First-principles data

r²SCAN+rVV10 run on NiRhAs(110) surface (#129), no spin finished: E_surf = 1.8 J m-2
r2SCAN run on Al6C3N2(0001) surface (#166) (remark: on (0001), C next to Al, H to Al and C) finished: energy barrier for CH4 dissociation from the molecularly adsorbed state (r²SCAN) = 1.40 eV, DFT-r2SCAN reaction barrier for CH4 dissociation starting from the free molecule and clean surface = 1.33 eV, r²SCAN transition state energy for dissociative chemisorption of CH4 = 1.33 eV
r2SCAN run on MnFe3N4 (#160) finished: largest atom-resolved magnetic moment = 3.13 μB, spontaneous magnetization = 0.00 T, magnitude of the spin polarisation of the Fermi-level density of states = 0.00 %
r2SCAN run on YIrAl2 (#63) finished: enthalpy of formation = -0.9 eV atom⁻¹
r2SCAN run on Föppl-structure lithium peroxide finished: enthalpy of formation = -1.5 eV atom⁻¹; vs experiment: formation enthalpy -151.2 kcal/mol (298 K)
r²SCAN+U run on Cr5O12 (#230) finished: ρ = 3.38 g/cc, energy relative to competing phases = 46 meV per atom
r2SCAN run on Y3B12Se2 (#139) finished: ρ = 4.10 g/cc, crystal binding energy relative to isolated atoms = 6.03 eV atom⁻¹, DOS(E_F) = 0.15 per eV per atom
r²SCAN+rVV10 run on CdZnTe2(100) surface (#122) finished: E_surf = 0.5 J m-2
r2SCAN run on CaYO(BO3) (#62), (210)-oriented surface finished: VBM depth below vacuum = 5.7 eV
r²SCAN+rVV10 run on ScSiSe (#129) finished: elastic shear modulus = 56 GPa, Young's modulus E = 139 GPa
r²SCAN+D4 run on Si2Te3I2 (#81) finished: volume = 40 Å^3/atom
HSE06 run on Ra2P2S6 (P-1) finished: calculated lowest direct bandgap = 3.86 eV
HSE06 run on Li6Ba8Zn2NF23 (#139) finished: calculated fundamental gap including spin–orbit effects = 4.32 eV
r2SCAN run on aluminium titanate (Al2TiO5) (#9) finished: enthalpy of formation = -3.3 eV atom⁻¹; vs experiment: Al2TiO5 (rhomb, Cmcm): formation enthalpy -2607.1 kJ/mol (298 K)
HSE06 run on BaCa(O2)2 (#12) finished: volume = 14 Å^3/atom
r²SCANh run on GdCr7N16 (#187) finished: volume = 9 Å^3/atom
r²SCAN+U run on Cu4NiMn7O16 (#20) finished: ρ = 5.47 g/cc, energy relative to competing phases = 21 meV per atom, DOS(E_F) = 0.12 per eV per atom
r²SCAN+rVV10 run on Zn4Be12Se15 (#217) finished: volume = 18 Å^3/atom
r²SCAN+U+rVV10 run on Cu3TiO4 (P2/m), (11-1) surface finished: E_surf = 0.9 J m-2
r2SCAN run on LiB11C3 (#46) finished: volume = 7 Å^3/atom
r²SCAN+rVV10 run on CdBe3Se4 (#121) finished: elastic shear modulus = 39 GPa, Young's modulus E = 99 GPa
HSE06 run on silicon dioxide (SiO2) (#12) finished: calculated band gap E_g = 7.3 eV; vs experiment: SiO2 (amorphous, fused silica): band gap 9.0 eV (298 K)
r2SCAN run on LiAgCl2 (#166) finished: volume = 19 Å^3/atom
r2SCAN run on Mg3Mn2Ti5N10 (#11) finished: ρ = 4.88 g/cc, energy relative to competing phases = 7 meV per atom, crystal binding energy relative to isolated atoms = 5.59 eV atom⁻¹, DOS(E_F) = 0.22 per eV per atom